crystal, space group, case, functional, remark, result
clean TiN(100) surface, -, "N atom (in C6H18HfN3; bonded to 2 C and Hf) of the adsorbed product of the step Hf(NMe2)4 → Hf(NMe2)3* + NMe2*, adsorbate coverage of 0.86 per nm²", RPBE ΔSCF on r2SCAN+rVV10 geometries, "its lab check passed, but had no case like this; the program warned about the relaxation's electronic state; the product may have lower forms; the hole is probably overscreened in this small cell", "EB(N 1s) (EF = 0, calibrated to one experimental line) 399.13 eV; N 1s chemical shift referenced to the substrate's own N 1s line 1.91 eV"
a-SiO2 with 4.1 OH/nm², -, "etch step (*O)2Si(OH)2 + HF(g) → (*O)2SiF(OH) + H2O(g) (HF replacing OH, with a neighbouring group of the surface as the proton's relay), one Si at the site coordinated before the step to O at 1.60, 1.63, 1.64 and 1.64 Å, 1.45 nm² simulation cell", transition-state theory on ωB97M-V//r2SCAN+rVV10 with a CCSD(T) cluster correction, "r2SCAN+rVV10 missed its lab check on barriers; one patch of a glass that a learned potential made; one site of one small amorphous model; the surface is metastable, as it has a lower form", "log10 of the gas-surface reaction rate per open site in s⁻¹ at 1 Torr and 250 °C, gas phase as the initial state -1.8; log10 of the gas-surface reaction rate per open site in s⁻¹ at 1 Torr and 600 °C, gas phase as the initial state -0.4; log10 of the surface reaction rate constant in s⁻¹ at 25 °C, from the adsorbed state -5.6; log10 of the surface reaction rate constant in s⁻¹ at 250 °C, from the adsorbed state 1.6; log10 of the surface reaction rate constant in s⁻¹ at 600 °C, from the adsorbed state 5.3"
step IrF* + H* → Ir* + HF* on the Al/Ir-terminated IrAl(110) surface, -, -, harmonic transition-state theory on r2SCAN+rVV10//rev-vdW-DF2, "the same calculation in rev-vdW-DF2 missed its lab check on barriers; the saddle is only one stage's, and another may be higher; DFT didn't follow the whole path", "log₁₀(k1/s⁻¹), forward step, per site with θ = 1 for each adsorbed reactant, T = 200 °C -3.0; log₁₀(k1/s⁻¹), forward step, per site with θ = 1 for each adsorbed reactant, T = 300 °C -0.3; log₁₀(k1/s⁻¹), forward step, per site with θ = 1 for each adsorbed reactant, T = 400 °C 1.5; log10 of the reverse rate constant in s⁻¹ at 300 °C, per site at unit coverages 11.9"
diamond cubic silicon, -, "Sn–N defect pair (Sn_Si–N_i), charge 0, spin 1/2, about Cs symmetry, nucleus: N with 3 Si at 1.73 to 1.76 Å, part of the defect, 1.73 Å from the atom with the most spin", r2SCAN on HSE06 geometries, sensitive to the k-mesh; in a test radical the isotropic part was over 25% off the all-electron value, a_iso(¹⁴N) 2.08 MHz; b(¹⁴N) in A∥ = a + 2b 0.50 MHz
"the aqueous conversion of [Bi(C2O4)(H2O)6]⁺ (square antiprismatic, singlet, ligand bound by 2 carboxyl O) to [Bi(C2O4)(H2O)4]⁺ (octahedral, singlet, ligand bound by 2 carboxyl O)", -, "balanced by liquid water; ligand, in any protonation state: oxalate", r2SCAN-D4/SMD//B3LYP-D4 with no outer waters, not checked against measurements, ΔG°(25 °C) 1.7 kJ/mol
reaction 3 Mo(PF3)6(g) + 2 SiH2I2(g) → Mo3Si(s) + SiI4(g) + 18 PF3(g) + 2 H2(g), -, -, optB88-vdW//rev-vdW-DF2, "this method missed its lab check, putting depositions too far uphill", ΔE_elec of reaction 8.27 eV; ΔG at 200 °C with each gas at 1 bar -5.26 eV; ΔG at 300 °C with each gas at 1 bar -7.80 eV; ΔG at 400 °C with each gas at 1 bar -10.29 eV
otherwise H-saturated Ge(110), -, "reaction Si2H6(g) → SiH3* + SiH3* (dissociative adsorption) at two bonded surface atoms (bare Ge and bare Ge), 1.36 nm² slab cell", HSE06-D3(BJ)//r2SCAN+rVV10 with a CCSD(T) cluster correction, r2SCAN+rVV10 missed its lab check on barriers, "activation barrier relative to the adsorbed state 0.95 eV; ΔE‡ measured from the infinitely separated reactants 0.50 eV; reverse activation energy 2.69 eV; overall activation energy, largest rise from any state to a later one 0.95 eV"
β-silicon nitride, "P6_3/m, No. 176", "Hf–O defect pair (Hf_Si–O_i), -2 charge state, slightly distorted from Cs to C1 symmetry", RPBE at r2SCAN's lattice, -, d(O–Si) at the defect 1.648 Å